Calculated properties

Crystal, Symmetry, Case, Functional, Remark, Result
cubic CoSi₂, Fm3̄m, "free-standing 1.24 nm thick (100) film, 9 atomic layers, Si-terminated on both sides, ordered Cl adlayer of 7.1 atoms/nm² on the top surface", PBEsol on rescaled r²SCAN geometries, this method missed its lab check on elements' work functions, work function Φ averaged over both faces 5.09 eV
pseudomorphic palladium on niobium (110), -, 1 ML, r²SCAN+rVV10, -, "Φ 4.26 eV; closest film–substrate contact to Nb, first film layer 2.67 angstrom; Bader charge per atom in the first layer -0.48 e; size of the outermost atomic layer's Hirshfeld spin moment, per atom 0.00 μB; first moment of the top layer's d-projected DOS relative to EF -2.38 eV"